DFT results

Co$_5$Pt (Cm, no. 8) was studied in r2SCAN with spin–orbit coupling, where its Pt orbital moment for magnetization along [2 0 $\bar{1}$] equals 0.085 μB and its platinum orbital moment m$_{orb}$ for the [0.35 0 1] spin direction equals 0.088 μB. Ba$_8$Rh$_2$Pt (C2/m, no. 12) was studied in r2SCAN+rVV10, where its V$_{zz}$(Pt) equals 10.8 ×10²¹ V/m² and its η$_Q$(Pt) equals 0.96. I4/mmm Ba2ZnN2(110) on Imma Zn2SnO4(001) [spinel (100)] was studied in r2SCAN+rVV10, where its interface dipole (ID) equals -0.63 eV. Pd$_4$Pt$_4$Sb (I4/mmm, no. 139) was studied in DFT-r2SCAN, where its η$_Q$(Pd) equals 0.29, its V$_{zz}$(Pt) equals 6.85 ×10²¹ V/m² and its η$_Q$(Pt) equals 0.14. Mo on La's site in La2MoO6 (I41/acd) (in the growth that favours it most) was studied in r2SCAN with HSE06 band edges, where its defect formation energy E^f for a mid-gap Fermi level equals 0.03 eV. Co$_5$Ir (Cmmm, no. 65) was studied in DFT-r2SCAN, where its V$_{zz}$(Ir) equals 1.36 ×10²¹ V/m², its η$_Q$(Ir) equals 0.48, its Ir NQCC (absolute value) equals 26.8 MHz and its maximum iridium nuclear quadrupole resonance (NQR) frequency equals 13.9 MHz. The H interstitial ($\mathrm{H_{i}}$) in Cu$_2$GeS$_3$ (copper germanium sulfide) (Imm2, no. 44) was studied in DFT-HSE06, where its (1+/1−) defect level above the top of the valence band equals 0.49 eV and its (1+/1−) defect level below the bottom of the conduction band equals 0.15 eV. Within r2SCAN+U, CoP2O7 (P21) is found to have a m$_e$*[100] of 7.8 mₑ and an electron effective mass along [010] of 45 mₑ. Within r2SCAN+U, RbU(SO$_4$)$_2$ (P6$_3$/mmc, no. 194) is found to have a VBM-referenced center of mass of the occupied U 5f partial DOS of -0.14 eV. Mg$_4$CuAu$_2$ (R$\bar{3}$m, no. 166) was studied in DFT-r2SCAN, where its V$_{zz}$(Au) equals 1.50 ×10²¹ V/m² and its η$_Q$(Au) equals 0.00. Within r2SCAN with HSE06 band edges, an Al atom occupying a Si lattice site ($\mathrm{Al_{Si}}$) in LaSiBO$_5$ (P3$_1$, no. 144) (defect formation energy minimized over growth conditions) (remark: further charges may be stable) is found to have a defect formation energy E^f for a mid-gap Fermi level of -0.43 eV. the BiTeBr/In2Se3-down vdW heterojunction was studied in r2SCAN+rVV10 (remark: unreliable, as it has next to no gap), where its interfacial dipole shift equals 0.009 eV.